When FeCo3Ga4 (P4/mmm) is calculated with HSE06 (remark: doubtful: the cell isn't fully relaxed), the net spin moment is 0.75 μB per atom.
We ran PBEsol+SOC on Co3Hf5 (#123) and found that its net spin moment is 0.16 μB per atom.
When Ba3NiO4 (R-3c) (-2.4% uniaxial strain along [11-20]) is calculated with r2SCAN, the net spin moment is 0.25 μB per atom.
We ran PBEsol on WCr3Sb8 (#89) and found that its net spin moment is 0.57 μB per atom.